{"formula": "SnBaGe3O9", "sg": "No. 188", "xc": "DFT-r2SCAN", "electron density of states mass [m_e]": 0.39, "effective density of conduction states at 300 K [per cm³]": 6.2e+18, "distance to the next conduction band [eV]": 1.72, "hole mass [m_e]": 4.9, "hole density of states mass [m_e]": 9.0, "effective density of valence states at 300 K [per cm³]": 6.8e+20}